Simulation summary

Crystal	System	Theory	Remark	Result
the reaction cyclo[CH2CH2CH2CH2CH2CH2CHCH]* → cyclo[CH2CH2CH2CHCH2CH2CHCH]* + H* on Ir(100)	-	harmonic transition-state theory on r2SCAN+rVV10//rev-vdW-DF2	the same calculation in rev-vdW-DF2 missed its lab check on barriers	log10 k_fwd (s⁻¹) at 200 °C 8.4; log10 k_fwd (s⁻¹) at 300 °C 9.1; log10 k_fwd (s⁻¹) at 400 °C 9.6; log10 of the backward rate constant in site⁻¹ s⁻¹ at 300 °C and unit coverages 5.2; log10 of the reactive sticking coefficient at 300 °C 0.0
O₂(ad) → 2 O(ad) on the MeCp-precovered Rh(211) surface, 1.7 MeCp per nm²	supercell area of 1.78 nm²	harmonic transition-state theory on rev-vdW-DF2	this method missed its lab check on clean surfaces' barriers; the layer rearranges into a lower form than its reference; it may split as it lands; the layer has a lower arrangement that the search missed; counts from the reactant's rearranged layer; the top may be too high, as its layer is in a higher form than the reactant's	log10 k_fwd (s⁻¹) at 200 °C 11.2; log10 k_fwd (s⁻¹) at 300 °C 11.5; log10 k_fwd (s⁻¹) at 400 °C 11.8
reaction Al(CH3CH(CH2)CH3)(dmap)* → Al(CH3CH(CH2)CH3)* + dmap* on Al-terminated NiAl(100)	dmap: 1-dimethylamino-2-propoxide	harmonic transition-state theory on RPBE//rev-vdW-DF2	DFT didn't follow the whole path	log10 k_fwd (s⁻¹) at 200 °C 6.8; log10 k_fwd (s⁻¹) at 300 °C 7.9; log10 k_fwd (s⁻¹) at 400 °C 8.7; log10 of the backward rate constant in site⁻¹ s⁻¹ at 300 °C and unit coverages 2.9
MoO₂F₂* → MoOF₂* + O* on Mo(110) precovered with 10.7 CO/nm²	supercell area of 1.12 nm²	harmonic transition-state theory on RPBE//rev-vdW-DF2	the layer rearranges into a higher form than its reference, and a lower one may exist; may be too fast, as any rise to the separated fragments isn't counted; the reactant is unbound in this method, so this means little	log10 k_fwd (s⁻¹) at 200 °C 1.2; log10 k_fwd (s⁻¹) at 300 °C 3.1; log10 k_fwd (s⁻¹) at 400 °C 4.5
the reaction Ti(N(CH3)2)2Cl2* → Ti(CH3NCH2)(N(CH3)2)Cl2* + H* on Si-terminated C49-TiSi2(021) (axes a < c < b)	-	harmonic transition-state theory on RPBE//rev-vdW-DF2	the barrier may be too low, as DFT didn't follow the whole path; the reactant is unbound in this method, so this means little	log10 k_fwd (s⁻¹) at 200 °C 2.9; log10 k_fwd (s⁻¹) at 300 °C 4.6; log10 k_fwd (s⁻¹) at 400 °C 5.8
the reaction NiCp(NO)* → Ni(cyclo[CCHCHCHCH])(NO)* + H* on Ni-terminated δ-Ni2Si(100) (axes b < a < c) precovered with 4.8 I per nm²	1.05 nm² cell	harmonic transition-state theory on r2SCAN+rVV10//rev-vdW-DF2	the same calculation in rev-vdW-DF2 missed its lab check on clean surfaces' barriers; may be too fast, as any rise to the separated fragments isn't counted	log10 k_fwd (s⁻¹) at 200 °C -0.7; log10 k_fwd (s⁻¹) at 300 °C 1.7; log10 k_fwd (s⁻¹) at 400 °C 3.5; log₁₀ of the reaction probability per gas-surface collision at 300 °C, without blocking by the layer -0.6
the reaction TaH3Cp2* → TaH3(Cp)* + (Cp)* on N-terminated ε-TaN(10-11)	-	harmonic transition-state theory on r2SCAN+rVV10//rev-vdW-DF2	the same calculation in rev-vdW-DF2 missed its lab check on barriers; an adsorbate's ring lies on the surface, and has nearly left its metal; it probably has a faster way to split	log10 k_fwd (s⁻¹) at 200 °C 8.0; log10 k_fwd (s⁻¹) at 300 °C 9.0; log10 k_fwd (s⁻¹) at 400 °C 9.7
reaction Mo((CH3)3CN)2* → Mo((CH3)3CN)* + (CH3)3CN* on Mo/Si-terminated tetragonal MoSi2(110)	-	harmonic transition-state theory on RPBE//rev-vdW-DF2	-	log10 k_fwd (s⁻¹) at 200 °C -3.9; log10 k_fwd (s⁻¹) at 300 °C -0.9; log10 k_fwd (s⁻¹) at 400 °C 1.1; log10 of the backward rate constant in site⁻¹ s⁻¹ at 300 °C and unit coverages 3.8
CH₃CH(CH₃)OH* → CH₃CH(CH₂)OH* + H* on Ru(0001) precovered with 2.0 CH₂CHCHCH₂/nm²	supercell area of 1.02 nm²	harmonic transition-state theory on r2SCAN+rVV10//rev-vdW-DF2	the same calculation in rev-vdW-DF2 missed its lab check on clean surfaces' barriers; may be too fast, as any rise to the separated fragments isn't counted	log10 k_fwd (s⁻¹) at 200 °C 5.5; log10 k_fwd (s⁻¹) at 300 °C 6.7; log10 k_fwd (s⁻¹) at 400 °C 7.6
I migration from adsorbed ZrI₄ to adsorbed Al(CH₃CH(CH₂)CH₃)2 to give Al(CH₃CH(CH₂)CH₃)2I* + ZrI₃* on Al-terminated D023-ZrAl₃(110)	-	harmonic transition-state theory on RPBE//rev-vdW-DF2	close to its periodic image, so may depend on the cell's size	log10 of the site-normalized forward rate constant in s⁻¹ at unit coverages, 200 °C 4.8; log10 of the site-normalized forward rate constant in s⁻¹ at unit coverages, 300 °C 6.2; log10 of the site-normalized forward rate constant in s⁻¹ at unit coverages, 400 °C 7.2; log10 of the backward rate constant in site⁻¹ s⁻¹ at 300 °C and unit coverages 8.1
the reaction SiH2Cl2* → SiHCl2* + H* on Ni/Si-terminated NiSi(111) precovered with 1.9 (Cp) per nm²	1.54 nm² cell	harmonic transition-state theory on r2SCAN+rVV10//rev-vdW-DF2	the same calculation in rev-vdW-DF2 missed its lab check on clean surfaces' barriers; an adsorbed state may be short-lived; getting through the layer probably has a higher barrier; no saddle, as the path falls straight to the products	log10 k_fwd (s⁻¹) at 200 °C 12.9; log10 k_fwd (s⁻¹) at 300 °C 12.6; log10 k_fwd (s⁻¹) at 400 °C 12.3
reaction SiH3CH3* → CH3* + SiH3* on Si-terminated IrSi(011) (axes b < a < c) precovered with 7.6 Si per nm²	supercell area of 1.57 nm²	harmonic transition-state theory on optB88-vdW//rev-vdW-DF2	the same calculation in rev-vdW-DF2 missed its lab check on clean surfaces' barriers; the surface itself rearranges	log10 k_fwd (s⁻¹) at 200 °C -5.7; log10 k_fwd (s⁻¹) at 300 °C -2.8; log10 k_fwd (s⁻¹) at 400 °C -0.8; log10 of the backward rate constant in site⁻¹ s⁻¹ at 300 °C and unit coverages -9.0; log10 of the reactive sticking coefficient at 300 °C -13.9
the reaction Co(CH3C(O)CC(CH3)O)(acac)2* → Co(acac)2* + CH3C(O)CC(CH3)O* on Co/Si-terminated CoSi2(110)	acac: acetylacetonate	harmonic transition-state theory on RPBE//rev-vdW-DF2	the barrier may be too low, as DFT didn't follow the whole path; the saddle is mainly another motion than the bond's breaking	log10 k_fwd (s⁻¹) at 200 °C 12.9; log10 k_fwd (s⁻¹) at 300 °C 12.9; log10 k_fwd (s⁻¹) at 400 °C 12.9
the reaction RuCl4* + AlCl3* → AlCl4* + RuCl3* on Al/Ru-terminated RuAl(110)	-	harmonic transition-state theory on r2SCAN+rVV10//rev-vdW-DF2	the same calculation in rev-vdW-DF2 missed its lab check on barriers; close to its periodic image, so may depend on the cell's size; only an estimate, as no saddle converged; the slab's lower magnetic state isn't used; further bonds break past the saddle	log10 of the site-normalized forward rate constant in s⁻¹ at unit coverages, 200 °C 3.4; log10 of the site-normalized forward rate constant in s⁻¹ at unit coverages, 300 °C 5.1; log10 of the site-normalized forward rate constant in s⁻¹ at unit coverages, 400 °C 6.3; log10 of the backward rate constant in site⁻¹ s⁻¹ at 300 °C and unit coverages 12.9
the reaction Hf(HCl)Cp(NH)Cl* → HfCp(NH)Cl* + HCl* on Hf/N-terminated HfN(100)	-	harmonic transition-state theory on r2SCAN+rVV10//rev-vdW-DF2	the same calculation in rev-vdW-DF2 missed its lab check on barriers; only an estimate, as no saddle converged; a reactant or product has no intact minimum	log10 k_fwd (s⁻¹) at 200 °C 10.3; log10 k_fwd (s⁻¹) at 300 °C 10.6; log10 k_fwd (s⁻¹) at 400 °C 10.9
the reaction SiIN(CH3)2* → SiN(CH3)2* + I* on Si/Ti-terminated Ti5Si3(0001)	-	harmonic transition-state theory on RPBE//rev-vdW-DF2	the program warned about an electronic state	log10 k_fwd (s⁻¹) at 200 °C 3.6; log10 k_fwd (s⁻¹) at 300 °C 5.2; log10 k_fwd (s⁻¹) at 400 °C 6.3; log10 of the backward rate constant in site⁻¹ s⁻¹ at 300 °C and unit coverages -2.4
reaction NH₃* + O* → NH₂* + OH* on Si-terminated Mo₅Si₃(110)	-	harmonic transition-state theory on r2SCAN+rVV10//rev-vdW-DF2	the same calculation in rev-vdW-DF2 missed its lab check on barriers; the barrier may be too low, as DFT didn't follow the whole path	log10 of the site-normalized forward rate constant in s⁻¹ at unit coverages, 200 °C 3.3; log10 of the site-normalized forward rate constant in s⁻¹ at unit coverages, 300 °C 4.8; log10 of the site-normalized forward rate constant in s⁻¹ at unit coverages, 400 °C 5.8; log10 of the backward rate constant in site⁻¹ s⁻¹ at 300 °C and unit coverages 4.3
the reaction CH2C(CH)CH2* → CH2C(C)CH2* + H* on Al/Cu-terminated η2-CuAl(001) (axes b < c < a)	-	harmonic transition-state theory on rev-vdW-DF2	this method missed its lab check on barriers	log10 k_fwd (s⁻¹) at 200 °C -1.1; log10 k_fwd (s⁻¹) at 300 °C 1.4; log10 k_fwd (s⁻¹) at 400 °C 3.2; log10 of the backward rate constant in site⁻¹ s⁻¹ at 300 °C and unit coverages 5.8
step Cu(acac)2* → Cu(acac)* + acac* on the (001) face of θ-CuAl₂ with Al termination, precovered by 1.6 CH₃CH(CH₂)CH₃ adsorbates per nm²	1.83 nm² cell, acac: acetylacetonate	harmonic transition-state theory on RPBE//rev-vdW-DF2	the surface itself rearranges; a bond is so stretched that an adsorbate may be little more than its pieces; the layer rearranges into a lower form than its reference; an adsorbed state may be short-lived; it may split as it lands; counts from the reactant's rearranged layer; may be too fast, as any rise to the separated fragments isn't counted	log10 k_fwd (s⁻¹) at 200 °C 12.0; log10 k_fwd (s⁻¹) at 300 °C 12.1; log10 k_fwd (s⁻¹) at 400 °C 12.1
reaction Si(CH3)(N(CH3)2)* → SiN(CH3)2* + CH3* on W(110)	-	harmonic transition-state theory on RPBE//rev-vdW-DF2	-	log10 k_fwd (s⁻¹) at 200 °C -0.3; log10 k_fwd (s⁻¹) at 300 °C 2.0; log10 k_fwd (s⁻¹) at 400 °C 3.5; log10 of the backward rate constant in site⁻¹ s⁻¹ at 300 °C and unit coverages -3.2
the reaction CH3NCH2* → CH2NCH2* + H* on Pt(111)	-	harmonic transition-state theory on RPBE//rev-vdW-DF2	-	log10 k_fwd (s⁻¹) at 200 °C 6.6; log10 k_fwd (s⁻¹) at 300 °C 7.8; log10 k_fwd (s⁻¹) at 400 °C 8.6; log10 of the backward rate constant in site⁻¹ s⁻¹ at 300 °C and unit coverages 7.4; log10 of the reactive sticking coefficient at 300 °C -7.2
the reaction Si2H6* → 2 SiH3* on Si-terminated NbSi2(10-12) precovered with 9.1 Cl per nm²	1.53 nm² cell	harmonic transition-state theory on r2SCAN+rVV10//rev-vdW-DF2	the same calculation in rev-vdW-DF2 missed its lab check on clean surfaces' barriers; the surface itself rearranges; the layer rearranges into a lower form than its reference; an adsorbed state may be short-lived; it may split as it lands; the layer has a lower arrangement that the search missed; counts from the reactant's rearranged layer; the top may be too high, as its layer is in a higher form than the reactant's; the search may have missed a lower arrangement of the layer; may include a further rebuilding of the surface; getting through the layer probably has a higher barrier; only an estimate, as no saddle converged	log10 k_fwd (s⁻¹) at 200 °C -8.0; log10 k_fwd (s⁻¹) at 300 °C -5.0; log10 k_fwd (s⁻¹) at 400 °C -2.8
reaction Co(tmeda)Cl2* → CoCl2* + tmeda* on Co/Si-terminated CoSi(100) precovered with 14.1 Si per nm²	1.56 nm² cell, tmeda: tetramethylethylenediamine	harmonic transition-state theory on r2SCAN+rVV10//rev-vdW-DF2	the same calculation in rev-vdW-DF2 missed its lab check on clean surfaces' barriers; the surface itself rearranges; an adsorbed state may be short-lived; a lower path, on which other bonds change too, may exist; only an estimate, as no saddle converged; the slab's lower magnetic state isn't used; may be too fast, as any rise to the separated fragments isn't counted; further bonds break past the saddle	log10 k_fwd (s⁻¹) at 200 °C 2.8; log10 k_fwd (s⁻¹) at 300 °C 4.7; log10 k_fwd (s⁻¹) at 400 °C 6.1
the reaction Ni(iPr-amd)2* → Ni(CH3CH(CH3)NC(CH3)NC(CH3)CH3)(iPr-amd)* + H* on Al-terminated Ni2Al3(10-11)	iPr-amd: N,N'-diisopropylacetamidinate	harmonic transition-state theory on rev-vdW-DF2	this method missed its lab check on barriers; the barrier may be far too high, as the path may not begin at the reactant's lowest pose	log10 k_fwd (s⁻¹) at 200 °C -1.4; log10 k_fwd (s⁻¹) at 300 °C 1.2; log10 k_fwd (s⁻¹) at 400 °C 3.0; log10 of the backward rate constant in site⁻¹ s⁻¹ at 300 °C and unit coverages -1.3; log10 of the reactive sticking coefficient at 300 °C 0.0
SiH₃Br* → SiH₃* + Br* on Si-terminated HfSi(210) (b < c < a)	-	harmonic transition-state theory on optB88-vdW//rev-vdW-DF2	the same calculation in rev-vdW-DF2 missed its lab check on barriers; it probably has a faster way to split	log10 k_fwd (s⁻¹) at 200 °C 8.4; log10 k_fwd (s⁻¹) at 300 °C 9.1; log10 k_fwd (s⁻¹) at 400 °C 9.7; log10 of the backward rate constant in site⁻¹ s⁻¹ at 300 °C and unit coverages 5.7; log10 of the reactive sticking coefficient at 300 °C 0.0